Calculated properties

DFT-r2SCAN run on AlAu2Mn (space group P4/mmm, tetragonal), neutral manganese-on-aluminum antisite defect, 32-atom cell (remark: not the ground state) finished: density of states within about 0.4 eV of the Fermi level = 0.384 states/eV per atom, spin polarisation near the Fermi level = -24.87 %, net spin moment of the cell = 38.18 μB, largest spin moment on one atom = 4.277 μB
DFT-r2SCAN run on Co4UB (space group P6/mmm, hexagonal), substitutional lutetium impurity at the uranium site (18-fold site), 1 in 6 (remark: doubtful) finished: density of states within about 0.4 eV of the Fermi level = 0.928 states/eV per atom, spin polarisation near the Fermi level = -58.17 %, net spin moment of the cell = 10.87 μB, largest spin moment on one atom = 2.244 μB
DFT (LDA) run on Al2PtHf6 (space group P-62m, hexagonal) finished: density of states within about 0.4 eV of the Fermi level = 0.889 states/eV per atom
HSE12s run on CuAu5Ca6 (space group Cmmm, orthorhombic), neutral copper interstitial, 36-atom cell finished: density of states within about 0.4 eV of the Fermi level = 0.557 states/eV per atom
r2SCAN+D3(BJ)-ATM run on HfY5N6 (space group C2/m, monoclinic), neutral yttrium monovacancy (site 3 of 3), 36-atom cell finished: density of states within about 0.4 eV of the Fermi level = 0.023 states/eV per atom
DFT-HSE06 run on PtRu3 (space group P63/mmc, hexagonal), substitutional manganese impurity at the ruthenium site, 5.56% Mn finished: density of states within about 0.4 eV of the Fermi level = 0.751 states/eV per atom, spin polarisation near the Fermi level = -5.72 %, net spin moment of the cell = 0.961 μB, largest spin moment on one atom = 4.042 μB
r2SCAN-L run on Sc4C2F3, 2D slab finished: density of states within about 0.4 eV of the Fermi level = 0.301 states/eV per atom
r2SCAN+SOC run on MoTa7 (space group P2/m, monoclinic), neutral molybdenum-on-tantalum antisite defect (site 2 of 4), 32-atom cell finished: density of states within about 0.4 eV of the Fermi level = 1.139 states/eV per atom
DFT-HSE06 run on ZnNi2RhSc4 (space group R-3m, rhombohedral), substitutional cadmium impurity at the zinc site, 1 in 4 finished: density of states within about 0.4 eV of the Fermi level = 0.475 states/eV per atom
r2SCAN+rVV10 run on δ-Sb2Te finished: density of states within about 0.4 eV of the Fermi level = 0.156 states/eV per atom
DFT-HSE06 run on CoRuCaSi2 (space group I-4m2, tetragonal), substitutional platinum impurity at the cobalt site, 1 in 5 finished: density of states within about 0.4 eV of the Fermi level = 0.340 states/eV per atom
DFT-HSE06 run on La3Rh2In3 (space group P31m), neutral In interstitial, 24-atom cell finished: density of states within about 0.4 eV of the Fermi level = 0.533 states/eV per atom